NbZn2 [Fd-3m] / SevenNet-l3i5 (machine-learned potential) / bulk modulus 147 GPa